Within PBEsol ΔSCF on r2SCAN geometries, Al on Hf's site next to Ca on Hf's site in monoclinic HfO2 [P21/c] (charge -3, atom: Ca with 7 O at 2.21 to 2.48 Å, part of the defect) (remark: such values missed their lab check, which had only other elements) is found to have a Ca 2p core-level shift with respect to Ca_Hf in the -2 charge state of 0.10 eV.